Relaxed structures from a DFT study of N on C's site next to a vacancy of C in SiC (F-43m); 3C polytype

They can include metastable forms, forms that only their symmetry keeps from distorting, and reference structures, such as a clean host or a free molecule. Many lattices were held, and may come from another functional. Learned potentials proposed many of the starting structures, and made any amorphous part.

A supercell with the defect (43 C, 1 N and 45 Si atoms, charge -1), relaxed in r2SCAN:
89
Lattice="6.535 6.535 -4.3567 -6.535 4.3567 -6.535 -6.535 4.3567 6.535" pbc="T T T"
C -1.048 9.837 -9.796
Si 0.014 8.719 -8.71
Si -2.096 10.966 -8.688
C -1.079 7.636 -7.628
C -3.233 9.834 -7.63
C 1.094 9.821 -7.625
Si -4.348 10.919 -6.557
Si -4.351 6.499 -6.539
Si -2.173 8.712 -6.541
Si 2.195 8.718 -6.526
N -5.296 5.322 -5.569
C -3.257 7.599 -5.487
C -5.455 9.87 -5.511
C -5.439 14.149 -5.46
C -1.091 5.449 -5.439
C 1.094 7.621 -5.449
C -1.097 9.784 -5.438
C -3.269 11.979 -5.447
Si -4.461 8.662 -4.47
Si -4.356 4.35 -4.385
Si 0.001 4.356 -4.354
Si -2.187 6.533 -4.359
Si -0.003 8.706 -4.353
Si -6.548 10.904 -4.372
Si -2.208 10.86 -4.364
Si -4.353 13.058 -4.362
Si 2.197 6.544 -4.349
Si -6.186 7.092 -3.801
C -1.078 3.25 -3.268
C -3.255 5.404 -3.293
C 1.09 5.455 -3.263
C -1.101 7.622 -3.271
C 3.302 7.636 -3.256
C -3.327 9.751 -3.294
C 1.095 9.781 -3.254
C -7.674 9.876 -3.267
C -5.449 11.98 -3.273
C -7.542 5.52 -3.216
Si -2.172 4.344 -2.184
Si -6.542 4.364 -2.158
Si 2.19 4.38 -2.165
Si -4.458 6.423 -2.226
Si -8.692 6.538 -2.161
Si -0.006 6.543 -2.183
Si -6.659 8.7 -2.191
Si -2.221 8.694 -2.198
Si 2.197 8.716 -2.174
Si -8.725 10.925 -2.179
Si -4.376 10.862 -2.194
Si -0.004 10.876 -2.18
C -1.049 1.094 -1.059
C -3.233 3.257 -1.062
C 1.096 3.262 -1.07
C -1.097 5.451 -1.107
C -3.324 7.599 -1.135
C 1.092 7.638 -1.109
C -9.794 9.803 -1.1
C -5.469 9.773 -1.115
C -1.109 9.793 -1.098
C -3.272 11.965 -1.087
C -5.454 5.38 -1.022
C -7.673 7.625 -1.017
Si -4.347 4.335 0.028
Si -0.007 4.374 0.009
Si -6.549 6.518 0.012
Si -2.208 6.53 -0.024
Si -13.01 8.723 0.008
Si -8.73 8.711 0.027
Si -4.376 8.696 -0.024
Si -0.004 8.711 -0.015
Si -6.539 10.882 -0.01
Si -2.17 10.892 0.012
Si -2.096 2.203 0.073
C -7.643 5.417 1.094
C -3.273 5.451 1.095
C -9.811 7.604 1.102
C -5.453 7.62 1.091
C -1.108 7.636 1.072
C -3.273 9.801 1.082
C -1.011 3.318 1.163
Si -2.158 4.376 2.182
Si -8.715 6.517 2.18
Si -4.355 6.542 2.179
Si -2.171 8.736 2.179
C -3.248 3.27 3.269
C -5.441 5.439 3.265
C -3.276 7.657 3.271
Si -4.341 4.349 4.347
Si -6.518 6.534 4.36

A supercell with the defect (43 C, 1 N and 45 Si atoms, charge -1), relaxed in HSE06:
89
Lattice="6.535 6.535 -4.3567 -6.535 4.3567 -6.535 -6.535 4.3567 6.535" pbc="T T T"
C -1.047 9.837 -9.796
Si 0.015 8.719 -8.71
Si -2.095 10.967 -8.687
C -1.079 7.636 -7.628
C -3.232 9.835 -7.63
C 1.094 9.822 -7.625
Si -4.347 10.92 -6.557
Si -4.351 6.499 -6.538
Si -2.172 8.712 -6.541
Si 2.195 8.718 -6.526
N -5.296 5.323 -5.568
C -3.256 7.599 -5.487
C -5.455 9.87 -5.511
C -5.439 14.149 -5.46
C -1.091 5.449 -5.438
C 1.094 7.621 -5.449
C -1.096 9.785 -5.438
C -3.268 11.98 -5.448
Si -4.463 8.66 -4.471
Si -4.357 4.352 -4.385
Si 0.002 4.357 -4.354
Si -2.187 6.533 -4.358
Si -0.002 8.706 -4.353
Si -6.547 10.904 -4.372
Si -2.208 10.86 -4.364
Si -4.352 13.058 -4.362
Si 2.198 6.544 -4.349
Si -6.202 7.086 -3.807
C -1.078 3.25 -3.268
C -3.255 5.404 -3.292
C 1.091 5.455 -3.262
C -1.101 7.622 -3.27
C 3.302 7.636 -3.256
C -3.329 9.75 -3.295
C 1.095 9.781 -3.254
C -7.674 9.877 -3.266
C -5.449 11.981 -3.273
C -7.538 5.525 -3.219
Si -2.172 4.344 -2.184
Si -6.541 4.366 -2.158
Si 2.19 4.381 -2.165
Si -4.459 6.422 -2.227
Si -8.69 6.539 -2.161
Si -0.006 6.543 -2.182
Si -6.661 8.7 -2.191
Si -2.222 8.694 -2.198
Si 2.198 8.717 -2.174
Si -8.725 10.926 -2.178
Si -4.376 10.862 -2.194
Si -0.004 10.876 -2.18
C -1.048 1.095 -1.059
C -3.232 3.257 -1.062
C 1.096 3.263 -1.07
C -1.097 5.451 -1.106
C -3.326 7.598 -1.136
C 1.093 7.638 -1.109
C -9.795 9.803 -1.1
C -5.469 9.771 -1.117
C -1.11 9.793 -1.098
C -3.272 11.965 -1.087
C -5.453 5.38 -1.021
C -7.673 7.626 -1.016
Si -4.346 4.335 0.028
Si -0.006 4.374 0.01
Si -6.548 6.518 0.012
Si -2.208 6.531 -0.024
Si -13.008 8.723 0.008
Si -8.731 8.712 0.028
Si -4.376 8.695 -0.024
Si -0.004 8.711 -0.015
Si -6.539 10.882 -0.011
Si -2.169 10.893 0.013
Si -2.096 2.204 0.073
C -7.643 5.417 1.094
C -3.272 5.45 1.096
C -9.812 7.604 1.103
C -5.453 7.62 1.092
C -1.108 7.636 1.072
C -3.273 9.801 1.081
C -1.007 3.315 1.167
Si -2.157 4.376 2.183
Si -8.715 6.517 2.18
Si -4.354 6.542 2.179
Si -2.17 8.737 2.18
C -3.247 3.27 3.27
C -5.441 5.439 3.265
C -3.277 7.657 3.271
Si -4.34 4.349 4.347
Si -6.517 6.535 4.361

A supercell with the defect (43 C, 1 N and 45 Si atoms, charge -1), relaxed in PBEsol:
89
Lattice="6.535 6.535 -4.3567 -6.535 4.3567 -6.535 -6.535 4.3567 6.535" pbc="T T T"
C -1.048 9.837 -9.795
Si 0.017 8.719 -8.709
Si -2.095 10.966 -8.688
C -1.077 7.636 -7.627
C -3.23 9.836 -7.629
C 1.095 9.823 -7.622
Si -4.345 10.921 -6.555
Si -6.478 4.369 -6.525
Si -4.35 6.506 -6.535
Si -2.171 8.713 -6.539
Si 2.196 8.719 -6.524
N -5.313 5.343 -5.549
C -3.255 7.603 -5.483
C -5.453 9.87 -5.508
C -5.439 14.152 -5.457
C -1.089 5.45 -5.438
C 1.095 7.62 -5.45
C -1.096 9.788 -5.438
C -3.265 11.982 -5.448
Si -4.47 8.655 -4.46
Si -4.357 4.356 -4.378
Si 0.003 4.357 -4.353
Si -2.185 6.535 -4.357
Si -0.001 8.707 -4.353
Si -6.546 10.903 -4.372
Si -2.209 10.859 -4.363
Si -4.352 13.06 -4.361
Si 2.197 6.545 -4.348
Si -6.22 7.048 -3.847
C -1.078 3.251 -3.267
C -3.253 5.409 -3.289
C 1.091 5.456 -3.261
C -1.1 7.624 -3.269
C 3.302 7.636 -3.256
C -3.33 9.748 -3.295
C 1.096 9.782 -3.254
C -7.669 9.874 -3.265
C -5.448 11.981 -3.273
C -7.533 5.529 -3.23
Si -2.171 4.347 -2.183
Si -6.54 4.367 -2.157
Si 2.191 4.382 -2.163
Si -4.465 6.433 -2.232
Si -8.687 6.541 -2.162
Si -0.005 6.545 -2.18
Si -6.646 8.687 -2.203
Si -2.221 8.695 -2.196
Si 2.198 8.717 -2.173
Si -8.723 10.925 -2.177
Si -4.374 10.862 -2.193
Si -0.003 10.877 -2.18
C -1.05 1.096 -1.059
C -3.23 3.257 -1.06
C 1.097 3.265 -1.069
C -1.096 5.451 -1.103
C -3.326 7.598 -1.137
C 1.094 7.64 -1.107
C -9.795 9.804 -1.097
C -5.467 9.769 -1.119
C -1.109 9.794 -1.097
C -3.272 11.966 -1.087
C -5.452 5.383 -1.021
C -7.668 7.626 -1.018
Si -4.344 4.336 0.029
Si -0.005 4.374 0.011
Si -6.548 6.518 0.012
Si -2.208 6.531 -0.024
Si -8.728 8.714 0.028
Si -4.374 8.696 -0.023
Si -0.004 8.712 -0.013
Si -6.538 10.879 -0.013
Si -2.169 10.894 0.013
Si -2.096 2.203 0.072
C -7.645 5.418 1.094
C -3.269 5.449 1.097
C -9.814 7.609 1.103
C -5.452 7.62 1.093
C -1.108 7.635 1.072
C -3.273 9.801 1.082
C -1.001 3.305 1.171
Si -2.154 4.375 2.185
Si -8.716 6.52 2.181
Si -4.352 6.542 2.18
Si -2.17 8.737 2.181
C -3.246 3.271 3.271
C -5.44 5.439 3.265
C -3.275 7.657 3.272
Si -4.34 4.35 4.349
Si -6.517 6.535 4.36

A supercell with the defect (43 C, 1 N and 45 Si atoms, charge -1), relaxed in RPBE:
89
Lattice="6.535 6.535 -4.3567 -6.535 4.3567 -6.535 -6.535 4.3567 6.535" pbc="T T T"
C -1.049 9.837 -9.796
Si 0.016 8.719 -8.709
Si -2.095 10.967 -8.687
C -1.078 7.636 -7.627
C -3.23 9.836 -7.63
C 1.095 9.823 -7.622
Si -4.345 10.92 -6.555
Si -6.479 4.368 -6.526
Si -4.351 6.507 -6.535
Si -2.171 8.714 -6.539
Si 2.196 8.719 -6.524
N -5.317 5.346 -5.546
C -3.255 7.603 -5.482
C -5.453 9.87 -5.508
C -5.439 14.152 -5.457
C -1.089 5.45 -5.438
C 1.095 7.62 -5.45
C -1.095 9.788 -5.438
C -3.264 11.982 -5.448
Si -4.472 8.652 -4.458
Si -4.356 4.356 -4.377
Si 0.003 4.357 -4.353
Si -2.185 6.535 -4.357
Si -0.001 8.707 -4.353
Si -6.546 10.903 -4.371
Si -2.209 10.859 -4.363
Si -4.351 13.06 -4.361
Si 2.198 6.545 -4.348
Si -6.209 7.056 -3.838
C -1.078 3.251 -3.267
C -3.253 5.409 -3.289
C 1.092 5.456 -3.261
C -1.1 7.624 -3.269
C 3.302 7.636 -3.256
C -3.331 9.747 -3.295
C 1.096 9.782 -3.254
C -7.668 9.874 -3.265
C -5.448 11.981 -3.273
C -7.532 5.528 -3.23
Si -2.172 4.347 -2.182
Si -6.54 4.367 -2.158
Si 2.191 4.382 -2.164
Si -4.467 6.435 -2.235
Si -8.686 6.54 -2.163
Si -0.004 6.545 -2.18
Si -6.644 8.686 -2.204
Si -2.222 8.695 -2.197
Si 2.199 8.717 -2.173
Si -8.723 10.924 -2.176
Si -4.375 10.862 -2.193
Si -0.004 10.877 -2.18
C -1.05 1.095 -1.06
C -3.23 3.257 -1.06
C 1.097 3.265 -1.069
C -1.096 5.451 -1.103
C -3.327 7.598 -1.138
C 1.094 7.64 -1.107
C -9.796 9.804 -1.097
C -5.467 9.769 -1.119
C -1.11 9.794 -1.097
C -3.272 11.966 -1.087
C -5.452 5.383 -1.021
C -7.667 7.626 -1.018
Si -4.344 4.336 0.028
Si -0.005 4.374 0.012
Si -6.547 6.518 0.012
Si -2.209 6.531 -0.025
Si -8.728 8.714 0.027
Si -4.375 8.696 -0.024
Si -0.004 8.712 -0.013
Si -6.537 10.879 -0.013
Si -2.17 10.894 0.013
Si -2.096 2.203 0.072
C -7.645 5.417 1.094
C -3.268 5.449 1.097
C -9.814 7.609 1.103
C -5.452 7.62 1.093
C -1.109 7.636 1.072
C -3.273 9.801 1.082
C -1 3.304 1.17
Si -2.152 4.374 2.184
Si -8.716 6.519 2.181
Si -4.352 6.542 2.18
Si -2.17 8.736 2.18
C -3.245 3.271 3.27
C -5.44 5.439 3.265
C -3.275 7.656 3.272
Si -4.34 4.35 4.348
Si -6.517 6.535 4.36
